Ti₂WGe₆ (C222, no. 21), +1.5% (001) biaxial strain / r²SCAN / density of states within about 0.2 eV of the Fermi energy 0.293 states/eV per atom / E_strained − E_unstrained 6.325 meV atom⁻¹ / average in-plane stress (tensile positive) 4.392 GPa
Rb₄CuNiF₈ (I4/mcm, no. 140) / r²SCAN / magnetization M 0.21 μ_B/atom